Calculated properties

Crystal; Symmetry; Case; Method; Remark; Overall reaction energy per atom removed [eV]
SrF2(111); -; reaction Sr* + 2 F* + SiBr4(g) → Sr vacancy + SrFBr(g) + SiFBr3(g) at a top Sr atom (originally bonded to 7 F), 1.29 nm² cell; RPBE//r²SCAN+rVV10; r2SCAN+rVV10 missed its lab check on which materials etch; 4.22
SnF4(s); I4/mmm; etch reaction SnF4(s) + 4 NH3(g) → Sn(NH2)4(g) + 4 HF(g); RPBE//r²SCAN+rVV10; only r2SCAN+rVV10 has a lab check's verdict; 2.58
LaCl3(10-10); -; reaction La* + 3 Cl* + DME(g) → La vacancy + LaCl3(DME)(g) (DME = 1,2-dimethoxyethane) at a top La atom (originally bonded to 8 Cl), 1.96 nm² cell; ωB97M-V//r²SCAN+rVV10; not checked against measurements; 3.48
PbF2 (β polymorph), (111) surface; -; reaction Pb* + 2 F* + 2 Hacac(g) → Pb vacancy + Pb(acac)2(g) + 2 HF(g) at a top Pb atom (originally bonded to 7 F), in-plane supercell area: 1.35 nm2; ωB97M-V//r²SCAN+rVV10; "r2SCAN+rVV10 missed its lab check on which materials etch; may include a rearrangement of the surface; the vacancy's form may be peculiar to r2SCAN+rVV10"; 2.44
GaF3(s); R-3c; etch reaction GaF3(s) + 3 H2(g) → GaH3(g) + 3 HF(g); ωB97M-V//r²SCAN+rVV10; only r2SCAN+rVV10 has a lab check's verdict; 4.40
(01-12) surface of α-AlF3 at its hexacoordinate site; -; reaction Al* + 3 F* + 2 pyridine(g) → Al vacancy + AlF3(py)2(g) (py = pyridine) at a top Al atom (originally bonded to 6 F), in-plane supercell area: 1.92 nm2; HSE06-D3(BJ)//r²SCAN+rVV10; not checked against measurements; 2.56
bulk NiF2; P42/mnm; etch reaction NiF2(s) + pyridine(g) → NiF2(py)(g) (py = pyridine); RPBE//r²SCAN+rVV10; only r2SCAN+rVV10 has a lab check's verdict; 0.58
amorphous ZrF4; -; reaction Zr* + 4 F* + 2 PMe3(g) → Zr vacancy + ZrF4(PMe3)2(g) at a top Zr atom (originally bonded to 6 F), 1.39 nm² cell; r²SCAN+rVV10; "not checked against measurements; one site of one small amorphous model"; 1.31
NiCl2(10-14) facet; -; reaction Ni* + 2 Cl* + 2 Hacnac(g) → Ni vacancy + Ni(acnac)2(g) + 2 HCl(g) (acnac = 4-iminopent-2-en-2-olate) at a top Ni atom (originally bonded to 5 Cl), in-plane supercell area: 1.44 nm2; HSE06-D3(BJ)//r²SCAN+rVV10; r2SCAN+rVV10 missed its lab check on which materials etch; 2.68
AgCl(100) facet; -; reaction Ag* + Cl* + DME(g) → Ag vacancy + AgCl(DME)(g) (DME = 1,2-dimethoxyethane) at a top Ag atom (originally bonded to 4 Cl), in-plane supercell area: 1.81 nm2; RPBE//r²SCAN+rVV10; "not checked against measurements; the whole slab distorted, so it may not be the real surface"; 0.38
MnCl2(10-14) facet; -; reaction Mn* + 2 Cl* + 2 CNCH3(g) → Mn vacancy + MnCl2(CNCH3)2(g) at a top Mn atom (originally bonded to 5 Cl), in-plane supercell area: 1.58 nm2; ωB97M-V//r²SCAN+rVV10; not checked against measurements; 1.43
bulk CoCl2; R-3m; etch reaction CoCl2(s) + Hdmae(g) → CoCl(dmae)(g) + HCl(g) (dmae = 2-dimethylaminoethoxide); RPBE//r²SCAN+rVV10; "only r2SCAN+rVV10 has a lab check's verdict; its electronic state is in doubt"; 0.94